MgCd4Te5 in I-4m2
functional: r2SCAN+rVV10 and r2SCAN
largest shear thickness coupling k2: 0.7 %
largest clamped film e31f: 0.11 C/m²
largest harvesting figure: 0.2 GPa